G0W0 from r²SCAN (with r²SCAN's spin-orbit coupling added) predicts that orthorhombic MgHgAs₄ in F222 has a computed lowest direct energy gap at the G0W0 level including spin–orbit interaction of 1.58 eV and a computed minimum direct gap minus fundamental gap from G0W0 with spin-orbit coupling of 0.64 eV.
G0W0 from r²SCAN (with r²SCAN's spin-orbit coupling added) predicts that monoclinic PbZn₂(PO₄)₂ in P2₁/c has a computed lowest direct energy gap at the G0W0 level including spin–orbit interaction of 6.67 eV and a computed minimum direct gap minus fundamental gap from G0W0 with spin-orbit coupling of 0.08 eV.
G0W0 from r²SCAN (with r²SCAN's spin-orbit coupling added) gives W3TeSe5 in Cm a computed lowest direct energy gap at the G0W0 level including spin–orbit interaction of 1.51 eV and a computed minimum direct gap minus fundamental gap from G0W0 with spin-orbit coupling of 0.25 eV.
G0W0 from r²SCAN (with r²SCAN's spin-orbit coupling added) predicts that tetragonal LiTlHgZnS₄ in I4̄ has a computed lowest direct energy gap at the G0W0 level including spin–orbit interaction of 1.90 eV and a computed minimum direct gap minus fundamental gap from G0W0 with spin-orbit coupling of 0.00 eV.
G0W0 from r²SCAN (with r²SCAN's spin-orbit coupling added) predicts that trigonal Mg₂BeAsCl₃ in P3̄m1 has a computed lowest direct energy gap at the G0W0 level including spin–orbit interaction of 3.13 eV and a computed minimum direct gap minus fundamental gap from G0W0 with spin-orbit coupling of 0.63 eV.
G0W0 from r²SCAN predicts that trigonal K₂BeSiH₆ in P3m1 has a computed lowest direct energy gap at the G0W0 level including spin–orbit interaction of 5.97 eV and a computed minimum direct gap minus fundamental gap from G0W0 with spin-orbit coupling of 0.12 eV.
G0W0 from r²SCAN (with r²SCAN's spin-orbit coupling added) predicts that CaZrO3 in R3c has a computed lowest direct energy gap at the G0W0 level including spin–orbit interaction of 6.79 eV and a computed minimum direct gap minus fundamental gap from G0W0 with spin-orbit coupling of 0.10 eV.
G0W0 from r²SCAN gives rhombohedral MgB₂N₂ in R3̄m a computed lowest direct energy gap at the G0W0 level including spin–orbit interaction of 6.26 eV and a computed minimum direct gap minus fundamental gap from G0W0 with spin-orbit coupling of 2.57 eV.
G0W0 from r²SCAN (with r²SCAN's spin-orbit coupling added) predicts that tetragonal HfZr₃O₈ in I4̄2m has a computed lowest direct energy gap at the G0W0 level including spin–orbit interaction of 6.27 eV and a computed minimum direct gap minus fundamental gap from G0W0 with spin-orbit coupling of 0.05 eV.
G0W0 from r²SCAN (with r²SCAN's spin-orbit coupling added) predicts that orthorhombic Bi₂SeS₂ in Pnma has a computed lowest direct energy gap at the G0W0 level including spin–orbit interaction of 1.25 eV and a computed minimum direct gap minus fundamental gap from G0W0 with spin-orbit coupling of 0.00 eV.
G0W0 from r²SCAN (with r²SCAN's spin-orbit coupling added) predicts that W2TeSe3 in P-6m2 has a computed lowest direct energy gap at the G0W0 level including spin–orbit interaction of 0.85 eV and a computed minimum direct gap minus fundamental gap from G0W0 with spin-orbit coupling of 0.00 eV.
G0W0 from r²SCAN (with r²SCAN's spin-orbit coupling added) gives K2Cd3Te4 in P-3m1 a computed lowest direct energy gap at the G0W0 level including spin–orbit interaction of 2.10 eV and a computed minimum direct gap minus fundamental gap from G0W0 with spin-orbit coupling of 0.00 eV.
G0W0 from r²SCAN (with r²SCAN's spin-orbit coupling added) predicts that triclinic K₄Ta₂Se₉ in P1̄ has a computed lowest direct energy gap at the G0W0 level including spin–orbit interaction of 2.91 eV and a computed minimum direct gap minus fundamental gap from G0W0 with spin-orbit coupling of 0.04 eV.
G0W0 from r²SCAN (with r²SCAN's spin-orbit coupling added) gives monoclinic AgWS₂I in P2/c a computed lowest direct energy gap at the G0W0 level including spin–orbit interaction of 1.98 eV and a computed minimum direct gap minus fundamental gap from G0W0 with spin-orbit coupling of 0.25 eV.
G0W0 from r²SCAN (with r²SCAN's spin-orbit coupling added) predicts that hexagonal SrBeBiH in P6₃mc has a computed lowest direct energy gap at the G0W0 level including spin–orbit interaction of 1.59 eV and a computed minimum direct gap minus fundamental gap from G0W0 with spin-orbit coupling of 0.40 eV.
G0W0 from r²SCAN (with r²SCAN's spin-orbit coupling added) predicts that orthorhombic SrSi₆N₈ in Pmn2₁ has a computed lowest direct energy gap at the G0W0 level including spin–orbit interaction of 4.30 eV and a computed minimum direct gap minus fundamental gap from G0W0 with spin-orbit coupling of 0.33 eV.
G0W0 from r²SCAN (with r²SCAN's spin-orbit coupling added) predicts that orthorhombic AgBi₂O₂(PO₄) in Pna2₁ has a computed lowest direct energy gap at the G0W0 level including spin–orbit interaction of 3.91 eV and a computed minimum direct gap minus fundamental gap from G0W0 with spin-orbit coupling of 0.00 eV.
G0W0 from r²SCAN (with r²SCAN's spin-orbit coupling added) gives triclinic BiNbO₄ a computed lowest direct energy gap at the G0W0 level including spin–orbit interaction of 4.01 eV and a computed minimum direct gap minus fundamental gap from G0W0 with spin-orbit coupling of 0.00 eV.
G0W0 from r²SCAN (with r²SCAN's spin-orbit coupling added) gives AsS3 in P4132 a computed lowest direct energy gap at the G0W0 level including spin–orbit interaction of 4.23 eV and a computed minimum direct gap minus fundamental gap from G0W0 with spin-orbit coupling of 0.03 eV.
G0W0 from r²SCAN (with r²SCAN's spin-orbit coupling added) gives orthorhombic Ge₂SeS in Pmc2₁ a computed lowest direct energy gap at the G0W0 level including spin–orbit interaction of 1.76 eV and a computed minimum direct gap minus fundamental gap from G0W0 with spin-orbit coupling of 0.00 eV.
G0W0 from r²SCAN (with r²SCAN's spin-orbit coupling added) predicts that YTeF in P-6m2 has a computed lowest direct energy gap at the G0W0 level including spin–orbit interaction of 1.66 eV and a computed minimum direct gap minus fundamental gap from G0W0 with spin-orbit coupling of 0.00 eV.
G0W0 from r²SCAN (with r²SCAN's spin-orbit coupling added) gives monoclinic Pb₂V₂O₇ in C2/m a computed lowest direct energy gap at the G0W0 level including spin–orbit interaction of 3.98 eV and a computed minimum direct gap minus fundamental gap from G0W0 with spin-orbit coupling of 0.08 eV.
G0W0 from r²SCAN (with r²SCAN's spin-orbit coupling added) gives orthorhombic CsBeSiH₅ in Pnnm a computed lowest direct energy gap at the G0W0 level including spin–orbit interaction of 6.04 eV and a computed minimum direct gap minus fundamental gap from G0W0 with spin-orbit coupling of 0.00 eV.
G0W0 from r²SCAN (with r²SCAN's spin-orbit coupling added) predicts that cubic K₃BiO₃ in I4̄3m has a computed lowest direct energy gap at the G0W0 level including spin–orbit interaction of 4.93 eV and a computed minimum direct gap minus fundamental gap from G0W0 with spin-orbit coupling of 0.03 eV.